Computed values

At the r²SCAN level, Mn3InC (Pm-3m) shows a d ln M/d ln V of 0.74 and a bulk modulus B of 114 GPa.
At the r²SCAN+rVV10 level, Ba4RhI3 (P2/c) shows a dNN(Ba–Rh) of 2.89 Å and a dNN(Ba–I) of 3.47 Å.
At the r²SCAN+rVV10 level, Cs3Sr2UTe6 (C2/m) shows an electron DOS mass mde of 5.1 m_e, an effective conduction band density of states (300 K) of 2.9e+20 cm^-3, a CB1–CB2 separation within the CBM spin channel of 0.00 eV, a hole effective mass mh* of 3.8 m_e, a hole density-of-states effective mass of 4.9 m_e and an effective density of states for holes at T = 300 K of 2.7e+20 cm^-3.
At the r²SCAN level, Y4AlS3 (Cmmm) shows an aluminum electric field gradient (Vzz) of 2.90 ×10²¹ V/m², an electric field gradient asymmetry η at the aluminum nucleus of 0.14, a magnitude of the Al quadrupole coupling constant of 10.3 MHz and a highest-frequency Al NQR line of 3.08 MHz.
At the r²SCAN level, La4Ni2Hg3 (P2/m) shows a plasma frequency of 3.35 eV, a vF,rms of 3.99 ×10⁵ m/s, a product of resistivity and mean free path of 18.6 ×10⁻¹⁶ Ω m², an ωp,min of 2.78 eV, a largest principal plasma frequency of 3.91 eV and a resistivity–mean free path product along the best axis of 14.2 ×10⁻¹⁶ Ω m².
At the r²SCAN level, Sc6CSe3S2 (C2/m) shows an interband contribution to ε2 at 0.5 eV of 18, an interband contribution to ε2 at 0.75 eV of 9.5, an interband contribution to ε2 at 1 eV of 11, an interband contribution to ε2 at 1.25 eV of 7.9, an interband contribution to ε2 at 1.5 eV of 8.7 and an interband contribution to ε2 at 2 eV of 4.9.
According to r²SCAN, W2Co3P (P63/mmc) has an interband contribution to ε2 at 0.5 eV of 64, an interband contribution to ε2 at 0.75 eV of 59, an interband contribution to ε2 at 1 eV of 48, an interband contribution to ε2 at 1.25 eV of 49, an interband contribution to ε2 at 1.5 eV of 44 and an interband contribution to ε2 at 2 eV of 24.
At the r²SCAN+rVV10 level, Ba6N3H2I (P-3m1) shows an electron DOS mass mde of 1.8 m_e, an effective conduction band density of states (300 K) of 6e+19 cm^-3, a spacing of the two lowest CBs of 0.03 eV, a hole effective mass mh* of 1.8 m_e, a hole density-of-states effective mass of 5.2 m_e and an effective density of states for holes at T = 300 K of 3e+20 cm^-3.
At the r²SCAN level, Sc2Ni2Al (Immm) shows a ⟨V_Bader⟩(Sc) of 11.4 Å^3, a ⟨V_Bader⟩(Ni) of 21.7 Å^3 and a ⟨V_Bader⟩(Al) of 13.7 Å^3.
At the r²SCAN+rVV10 level, TlCuUSe4 (P21/m) shows a magnetic moment of 0.00 Bohr magnetons per atom.
At the r²SCAN+U level, barium manganese fluoride (BaMnF4) (I4/mcm) shows a magnitude of the Mn quadrupole coupling constant of 109 MHz, a highest-frequency Mn NQR line of 32.4 MHz, a fluorine electric field gradient (Vzz) of 3.80 ×10²¹ V/m² and an electric field gradient asymmetry η at the fluorine nucleus of 0.04.
At the r²SCAN level, La8NiIr3Au4 (R-3m) shows an interband contribution to ε2 at 3 eV of 13 and an interband contribution to ε2 at 5 eV of 6.4.
According to r²SCAN+U, nickel gallate (NiGa2O4) (R3m) has a magnetic moment of 0.00 Bohr magnetons per atom.
According to r²SCAN, HoMn6Sn6 (P6/mmm) has a C11 of 121 GPa, a C12 of 22.7 GPa, a C13 of 33.7 GPa, a C33 of 173 GPa and a C44 of 46.5 GPa.
At the r²SCAN level, Sc6SiSe3S2 (C2/m) shows a shear modulus G of 57.8 GPa, an E-modulus of 143 GPa, a Poisson coefficient of 0.23, a theoretical density of 4.24 g/cm3, a bulk modulus B of 89.4 GPa and an AU of 0.55.
According to r²SCAN+rVV10, Rb3Sb2Br9 (P-3m1) has a ΔE(VB1–VB2) of 1.32 eV.